First-principles data

According to DFT-r2SCAN, the C–N complex (C_O–N_O) in alpha-aluminum oxide (R3̄c, no. 167) (charge -1, C1 symmetry) has a C-N bond distance at the defect site of 1.858 Å, a mean separation of the defect's nitrogen atom from 2 neighbouring aluminum atoms of 1.849 Å and a total magnetic moment (spin contribution) of 0 μ_B. At the rev-vdW-DF2 level, the surface reaction CCHCCHC_ads → CHCCHC_ads + C_ads over Rh(111) (remark: not checked against measurements) shows a surface reaction energy ΔE, each adsorbate in its own cell of -0.06 eV. According to HSE06 on r2SCAN+rVV10 geometries, a substrate-free ultrathin film of anatase-type TiO₂ (parent space group I41/amd, (110) orientation, 12 cation layers) (bare) (remark: not checked against measurements; the k-mesh can miss a band edge) has a bulk-referenced electron affinity (average of the two surfaces) of 4.34 eV. According to r2SCAN + Boltzmann transport, V3B4 (Immm) (remark: this method missed its lab check) has an electron-phonon resistivity at 673 K along [100] of 25.4 uOhm cm, an electrical resistivity due to phonon scattering at 673 K, current along b of 33.6 uOhm cm, a phonon-limited electrical resistivity along c at 673 K of 31.4 uOhm cm and a directionally averaged electron-phonon resistivity at 673 K of 29.7 uOhm cm. According to r2SCAN+rVV10, an N atom (bonded to 3 Si, and to Si of the surface) of intact adsorbed trisilylamine on clean (100) surface of silicon with p(2×2) ordering of buckled dimers (coverage 0.85 per nm²) (remark: at best metastable, as a reacted form is lower) has a shortest N–Si bond of 1.82 Å, a max. N-Si bond distance of 1.86 Å, a r(N_ads–Si_surf) of 1.95 Å and a height z (z = 0 at the top heavy atom of the adsorbate-free surface) of 1.5 Å. At the optB88-vdW//rev-vdW-DF2 level, the surface reaction CCHCHC(C)CHC_ads → CCHCHCCHC_ads + C_ads over Ru(0001) (remark: not checked against measurements) shows a surface reaction energy ΔE, each adsorbate in its own cell of -0.17 eV. At the optB88-vdW//r2SCAN+rVV10 level, tricarbonyl(2,3-dimethylbutadiene)ruthenium adsorbed on a full inhibitor layer of bis(dimethylamino)dimethylsilane (bound by SiMe2(NMe2)2 + H* → SiC4H12N* + C2H7N; 2.1 per nm²) on a-SiO₂ with a surface OH coverage of 4.1 per nm² (1.45 nm² cell) (remark: not checked against measurements; one patch of a glass that a learned potential made; the slab has a lower form) shows a molecular adsorption energy (negative if bound) of -1.02 eV. According to CCSD(T)//ωB97X-D3(BJ), the gas-phase dissociative electron attachment e⁻ + Cu(NHMe) → Cu⁻ + NHMe (remark: not checked against measurements) has a minimum energy thermochemically required for the reaction at 0 K of 1.09 eV. At the DFT-r2SCAN level, an O atom (bonded to 2 In and 1 Zn at 1.87 to 2.10 Å) in amorphous InGaZnO4 of low density (4.75 g/cm³) (defect-free, quenched sample 7) (remark: such values missed their lab check; a learned potential made the glass) shows a ¹⁷O quadrupole coupling constant (C_Q) of 4.69 MHz and an asymmetry parameter η of the electric field gradient tensor of 0.83. At the HSE06 on r2SCAN geometries level, interstitial Mg in a-Si:H with 10 at.% H (Fermi level at mid-gap) (remark: not checked against measurements; a learned potential made the glass; no lower charge was tried) shows a charge state with the lowest formation energy of 0.00 e. According to r2SCAN+rVV10, Te-substituted anatase TiO₂ (4 Te on Ti sites per 8 formula units) (one quasi-random cell, stress-free, space group P1, the ideal anatase cell's axes a ≤ b) (remark: this method missed its lab check; the anatase cell is partly reconstructed; functionals give different forms of the anatase cell; the cell is polar, so this may be a frozen ferroelectric's response) has a soft-mode frequency along the a axis of 62 cm-1, a soft-mode frequency ωs in the b direction of 105 cm-1, an ω_soft (E ∥ c) of 62 cm-1, a soft-mode fraction of the ionic dielectric constant along a of 0.16, a Δε_soft/ε_ion along b of 0.15 and a soft-mode fraction of the ionic dielectric tensor component ε_ion,cc of 0.35. At the transition-state theory on PBE0-D3(BJ) with Lindemann falloff level, the gas-phase reaction Al(CH3)Cl2 → AlCl + CH3Cl (remark: the same calculation in ωB97M-V missed its lab check on main-group rates) shows a base-10 logarithm of the reaction rate constant in s⁻¹ at 300 °C in N₂ at 100 Pa of -24.2. At the HSE06 on r2SCAN+rVV10 geometries level, α-PbO2-type TiO2 with 4 Al for Ti and 2 O vacancies in 16 formula units (lowest arrangement found, stress-free, space group P-1) (remark: not checked against measurements; the α-PbO2-type cell's phonons weren't tested) shows a computed electronic band gap of 4.41 eV. According to DFT-r2SCAN, a Zn atom (bonded to 4 O; 2.97 Å from the defect) at an O vacancy (charge +2; the missing O was bonded to 1 In, 1 Ga and 1 Zn; nearest metals Zn at 2.1 Å, Ga at 2.4 Å, In at 2.5 Å, In at 3.0 Å and Zn at 3.0 Å) in amorphous phase of In-Ga-Zn-O with 4:2:3 cation stoichiometry (remark: such values missed their lab check; a learned potential made the glass) has a ⁶⁷Zn quadrupole coupling constant (C_Q) of 27.1 MHz and an asymmetry parameter η of the electric field gradient tensor of 0.66. At the LAK on r2SCAN geometries level, a Ga atom (bonded to 4 O; 3.06 Å from the defect) at an O vacancy holding one H (charge -1; as H on metal; the missing O was bonded to 4 Zn; nearest metals Zn at 1.7 Å, Zn at 2.1 Å, Zn at 2.2 Å, Zn at 2.7 Å and Ga at 3.1 Å) in amorphous Ga-Zn mixed oxide with a molar Ga-to-Zn ratio of 1:5 (remark: such values missed their lab check; a learned potential made the glass; it may ionize in a larger cell; metals trap two of the electrons, and in HSE06 such forms are almost never as stable as charge +1) shows a ⁷¹Ga quadrupolar coupling constant C_Q of -18.3 MHz. According to PBE0-D3(BJ), the gas-phase reaction Cr(dmamp)3 → Cr(dmamp)2 + dmamp (dmamp: 1-dimethylamino-2-methyl-2-propoxo) (remark: not checked against measurements) has a reaction enthalpy for bond cleavage at 298 K of 261.0 kJ mol⁻¹ and a ΔS_rxn at 298 K and 1 bar of 261 J/(mol K). According to DD-r2SCAN, Ru in an interstitial position (Ruᵢ) in m-hafnia (net spin 1 μB at charge +1 and 0 μB at charge 0) (remark: such values missed their lab check) has a lattice relaxation energy in charge state +1, starting from the relaxed structure of charge state 0 of 0.94 eV, a dimensionless Huang–Rhys coupling constant S for the defect relaxing in charge state +1 from its charge 0 geometry of 27, a 1D effective phonon energy ħΩ, charge +1, +1/0 CCD of 28 meV, a lattice relaxation energy in charge state 0, starting from the relaxed structure of charge state +1 of 0.95 eV, a dimensionless Huang–Rhys coupling constant S for the defect relaxing in charge state 0 from its charge +1 geometry of 27 and a 1D effective phonon energy ħΩ, charge 0, +1/0 CCD of 28 meV. According to ωB97M-V//ωB97X-D3(BJ), SiFI⁻ formation by gas-phase elimination of atomic Cl from SiFClI⁻ (remark: not checked against measurements) has an energy of dissociation at 0 K of 4.75 eV. At the DFT-HSE06 level, a Sb atom occupying a Mo lattice site (Sb_Mo) in 2H-molybdenum diselenide (remark: this method missed its lab check) shows a q_max (stable charge states) of 0.00 e. At the DFT-HSE06 level, Ga–Sc co-doped polar o-phase ZrO₂ (Pca2_1) with Ga on 6.25% and Sc on 6.25% of cation sites, compensated by vacancies on 3.12% of O sites (stress-free, one quasi-random Zr28Ga2Sc2O62 cell, single domain, axis 1 the long one and 3 along the polarization as counted from fluorite) (remark: not checked against measurements; the polar phase is strongly distorted; functionals disagree widely) shows a piezoelectric stress coefficient e33 of -0.82 C/m2. At the optB88-vdW//rev-vdW-DF2 level, the reaction Si2Cl6* → 2 SiCl3* on Si-terminated C54-TiSi2(111) (remark: not checked against measurements) shows a surface reaction energy ΔE, each adsorbate in its own cell of -1.13 eV. According to DFT-HSE06, an oxygen divacancy (V_O–V_O) in beta-gallium(III) oxide (C2/m, no. 12) (on the O site with 3 Ga neighbours at a mean 1.91 Å and the O site with 4 Ga neighbours at a mean 2.01 Å, net spin 1 μB at charge +3 and 0 μB at charge +2, in a metastable form at charge +2) (remark: one charge is never the lowest (negative U); the pair isn't bound at some charges; the host also self-traps holes; such barriers missed their lab check, and real ones can be far lower) has a classical barrier to hole trapping by the defect in charge state +2, from configuration-coordinate curves of 0.04 eV and a hole capture barrier from Marcus theory (initial charge state +2) of 0.02 eV. According to r2SCAN ΔSCF on r2SCAN+rVV10 geometries, a surface In atom (bonded to 3 P, and to F of the adsorbate; 0.3 Å below the adsorbate-free surface's top heavy atom) beside reacted XeF2 (split into Xe (with no bond to the surface), F (on P) and F (on In)) on clean (110) surface of InP (coverage 0.68 per nm²) (remark: its lab check passed, but had no case like this; its calibration, in a metal, may not carry over; other products may be lower) has an In 3d5/2 core-level binding energy (CLBE, from the surface's pre-adsorption vacuum level, aligned to one measured peak) of 449.02 eV. According to ωB97M-V//ωB97X-D3(BJ), Hf(NCO)⁻ formation through loss of neutral NCO in DEA to gaseous Hf(NCO)₂ (remark: not checked against measurements) has a minimum energy thermochemically required for the reaction at 0 K of 4.92 eV. At the PBE0-D3(BJ)//ωB97X-D3(BJ) level, the appearance of H⁺ from gaseous SnH₃(OH) under electron impact (co-products: SnH₂(OH) + 2 e⁻) (remark: not checked against measurements) shows a minimum energy thermochemically required for the reaction at 0 K of 16.65 eV. According to PBE0-D3(BJ), the gas-phase reaction NiMe2(tmeda) → NiMe(tmeda) + Me (tmeda: tetramethylethylenediamine) has a reaction enthalpy for bond cleavage at 298 K of 185.9 kJ mol⁻¹ and a ΔS_rxn at 298 K and 1 bar of 197 J/(mol K). At the RPBE//r2SCAN+rVV10 level, the reaction AsH3(g) + CH3* → AsH2* + CH4(g) (exchange with a surface group; the molecule's H atom bonds to the surface group's C atom, and the rest of the molecule stays on the surface) at a surface Ga atom on otherwise clean GaAs(001)-c(4×4)α (a neighbouring As bears H, the dimer is the middle one of its block, 1.28 nm² cell) (remark: not checked against measurements) shows an adsorption energy before reaction (negative if bound) of -0.02 eV, an energy of the separated products relative to the separated reactants of -0.05 eV, an energy of the adsorbed products relative to the separated reactants, before desorption of 0.05 eV and a desorption energy of the volatile product of -0.10 eV. According to transition-state theory on optB88-vdW//r2SCAN+rVV10, the reaction [C2F3O2]* + HfCp(NMe2)3 → NMe2* + [C2F3O2]Hf(C5H5)(NMe2)2 (HfCp(NMe2)3 = (cyclopentadienyl)tris(dimethylamido)hafnium) at a full inhibitor layer of CF3COOH (bound by CF3COOH + NH2* → C2O2F3* + NH3; 3.4 per nm²), less one molecule per cell, on non-crystalline Si₃N₄ with 4.3 surface NH₂ and 4.3 surface NH per square nanometer (1.16 nm² cell, gas at 10 Pa) (remark: not checked against measurements; a higher saddle may lie on the way; an unconfirmed saddle; its edge-sharing tetrahedra may be unusually reactive; one patch of a glass that a learned potential made; the slab has a lower form; with estimated vibrations) has a log10 of the site-normalized net reaction rate in s⁻¹ at 150 °C, with competing channels neglected of -32.4, a log10 of the site-normalized net reaction rate in s⁻¹ at 250 °C, with competing channels neglected of -27.3 and a log10 of the site-normalized net reaction rate in s⁻¹ at 350 °C, with competing channels neglected of -24.0. According to r2SCAN + SOC + a Boltzmann size-effect model, BaAg₅ (P6/mmm, no. 191) (averaged over orientations, single crystal with fully diffuse surfaces) (remark: not checked against measurements; its bulk resistivity comes from a calculation that missed its lab check) has a square-wire resistivity at 295 K and 5 nm linewidth of 69.7 uOhm cm, a square-wire resistivity at 295 K and 10 nm linewidth of 49.8 uOhm cm, a square-wire resistivity at 295 K and 20 nm linewidth of 39.8 uOhm cm and a square-wire resistivity at 295 K and 50 nm linewidth of 34.1 uOhm cm. According to ωB97X-D3(BJ), the gas-phase abstraction NbF5 + H → NbF4 + HF has a ΔS‡(298 K, 1 bar) relative to separated reactants on the doublet surface of -90.6 J/(mol K) and a ZPE correction to the doublet barrier height measured from the isolated reactants of 11.2 kJ mol⁻¹. According to RPBE on PBEsol geometries, Zn_Ir at the 1/2⟨110⟩ edge dislocation in iridium (Fm3̄m, no. 225) (Burgers vector 1/2⟨110⟩, line along ⟨112⟩, glide plane (111), one defect per 9.4 Å of line) (remark: the same calculation in r2SCAN missed its lab check in other metals) has an Eb to the dislocation, positive if attractive of 0.57 eV. At the r2SCAN-D4//ωB97X-D3(BJ) level, the electron-induced dipolar dissociation of gaseous Te(SH)₂ into Te(SH)⁺ and SH⁻ (remark: not checked against measurements; a ground state's spin is unsure) shows a minimum energy thermochemically required for the reaction at 0 K of 8.40 eV.